Calculated properties

Compound; Symmetry; Theory; Result
rhombohedral Al3As7Ga3In; R3m; r2SCAN meta-GGA; "polycrystalline shear modulus in the Voigt-Reuss-Hill approximation 42.76 GPa; Young's modulus (Voigt–Reuss–Hill average) 106.8 GPa; C11 134.9 GPa; C12 42.06 GPa; C13 34.51 GPa"
monoclinic AlFe6Ga2; C2/m; MACE-MPA-0 (machine-learned potential); cell volume per atom 12.5 Å³ per atom
orthorhombic AsIn3P2; Immm; SevenNet-l3i5 (machine-learned potential); formation energy per atom -0.03 eV/atom
Mg2Cd3SeTe4; Cm; HSE06 hybrid DFT; calculated Eg 2.03 eV
SnGe5Pb2; Pmm2; GGA-PBEsol; formation energy per atom 0.17 eV/atom
triclinic C4H9NO2Se; P-1; r2SCAN+D3(BJ); maximum first-shell bond length around carbon 1.258 angstrom
orthorhombic Al2GaN4Sc; Cmmm; SevenNet-l3i5 (machine-learned potential); formation energy per atom -1.03 eV/atom
monoclinic Br4Cl2InLu; C2; rev-vdW-DF2; formation energy per atom -1.65 eV/atom